formula, case, theory, remark, "log10 reaction rate (s⁻¹ per free site, from gas, 1 Torr, 25 °C)", "log10 reaction rate (s⁻¹ per free site, from gas, 1 Torr, 250 °C)", "log10 reaction rate (s⁻¹ per free site, from gas, 1 Torr, 600 °C)", log₁₀[k(25 °C)/s⁻¹] for reaction from the adsorbed complex
Si(111):H (1 H per top Si), "etch step (*Si)3Si• + CHF3(g) → (*Si)3SiF + CHF2(g) (the dangling bond taking F from CHF3), 1.15 nm² supercell", transition-state theory on rev-vdW-DF2//r²SCAN+rVV10, r2SCAN+rVV10 missed its lab check on barriers; semilocal DFT tends to lower or remove radicals' barriers, -10.8, -4.8, -1.4, -2.2